Computed values

* cubic Ag1 Cu7 (Fm-3m, #225), on the lattice of Pd7Ag: LDA calculated bandgap 0.00 eV
* monoclinic Co1 Nb1 (P2/m, #10): r2SCAN calculated bandgap 0.00 eV
* hexagonal As3 In1 Ti4 (P6$_{3}$/mmc, #194), +1% biaxial strain in the (11-20) plane: mBEEF calculated bandgap 0.00 eV
* monoclinic Ag2 S3 Se1 Sn1 Sr1 (P2$_{1}$, #4): HSE06 calculated bandgap 1.07 eV
* cubic Cr1 Rb3 S4 (I-43m, #217), on the lattice of Rb3CrSe4: PBEsol calculated bandgap 0.00 eV
* Na2MnSiSe4 (P-4), +0.5% biaxial strain in the (100) plane: GW (G0W0@r2SCAN) calculated bandgap 3.16 eV
* tetragonal C1 Co1 Fe2 Sc1 (P4/mmm, #123): HSE06 calculated bandgap 0.00 eV
* tetragonal Cl5 Cs2 In1 (P4/mmm, #123): r2SCAN+SOC calculated bandgap 3.50 eV